SevenNet-0 (machine-learned potential) run on Y8O3N [C222] finished: K_0 = 101 GPa
PBEsol run on MgScPt [P31m], Ag substituting for Mg, 1 in 9 finished: ΔE_sub = 0.4 eV
r2SCAN run on MgNi4P2 [R-3m], (11-20) surface, 3.8 Å film finished: workfunction = 4.4 eV
MS0 run on GeSi7C7Sn [Pmm2], neutral C self-interstitial (C_i), 32 atoms per supercell finished: density of states N(E) averaged over approximately E_F ± 0.4 eV = 0.196 states/eV per atom
HSE12 run on Ruddlesden-Popper Ba2ZrO4 [I4/mmm], Cs substituting for Ba, 1 in 10 finished: theoretical largest E_g near the Fermi energy = 4.255 eV, theoretical ε(lowest unoccupied) − ε(highest occupied) = 0.687 eV, maximum spin magnetic moment on a single atom = 0.579 μB
WC run on SrCu2Se2 (11-20) surface [P-3m1], d_slab = 4.1 Å (remark: doubtful: it includes the strain energy of another functional's geometry) finished: γ_surf = 0.4 J m⁻²
HSE06 run on YInN2 [Pmmm] finished: conduction-band effective mass = 0.19 m0
r2SCAN run on TiTaAlN (11-20) surface [P-6m2], d_slab = 7.5 Å finished: γ_surf = 2.4 J m⁻²